Simulation summary

Crystal, System, Method, Remark, Result
H interstitial at the B-type NiSi2(111)/Si(111) interface, 1.95×10¹⁴ per cm², DFT (r2SCAN), another sort of site lies lower; an idealized interface; this method failed its lab check, n-type Schottky barrier height 0.53 eV; SBH for holes 0.25 eV
Ag/AlP (110) stack, -, r²SCAN with HSE06 band edges, this method failed a lab check: a barrier's change between two contacts on one III–V crystal; this method failed a lab check: a barrier's change between two nitrides or other such compounds on Si or Ge, E_c − E_F at the interface 0.88 eV; E_F − E_v at the interface 1.38 eV
rhombohedral InGaZnO4 (11-20) with a cubic TiC (100) overlayer, -, r²SCAN+rVV10 with HSE06 band edges, this method failed a lab check: a barrier's change between two metals on one substrate, E_c − E_F at the interface 0.57 eV; E_F − E_v at the interface 2.42 eV
tetragonal CuAlTe2 (001) with a cubic NbN (100) overlayer, -, r²SCAN+rVV10 with HSE06 band edges, this method failed a lab check: a barrier's change between two metals on one substrate, E_c − E_F at the interface 1.06 eV; E_F − E_v at the interface 1.05 eV
HfRh3 on GaN(000-1), -, r²SCAN with HSE06 band edges, this method failed its lab check, E_c − E_F at the interface 2.36 eV; E_F − E_v at the interface 0.79 eV
Ta2C on c-BN(110), -, r²SCAN with HSE06 band edges, this method failed its lab check, E_c − E_F at the interface 3.15 eV; E_F − E_v at the interface 2.63 eV
Nb5Si3/c-BN (110) stack, -, r²SCAN with HSE06 band edges, this method failed its lab check, E_c − E_F at the interface 2.94 eV; E_F − E_v at the interface 2.84 eV
I4/mcm TiSb2(110) on Fm-3m Ba2MgWO6(111), -, r²SCAN+rVV10 with HSE06 band edges, this method failed a lab check: a barrier's change between two metals on one substrate, E_c − E_F at the interface 1.34 eV; E_F − E_v at the interface 2.95 eV